DFT results

CsF₆FeSc (Imma); PBE+U; largest spin moment on one atom 3.780 μB
CuO₅V₂ (Cmcm); PBE+U; largest spin moment on one atom 0.850 μB
HfMoO₈Ti₂ (C222); TPSS; largest spin moment on one atom 1.328 μB
Ce₃Cl₃O₆Ta (P6₃/m); PBEsol; largest spin moment on one atom 0.660 μB